DFT results

* gaseous As(NEt2)3: PBE0-D3(BJ) shortest As-N distance (centre to ligand) 1.845 Å, longest As-N distance (centre to ligand) 1.868 Å, intrinsic atomic orbital charge on the central As 0.89 e, Bader charge on the central As 1.49 e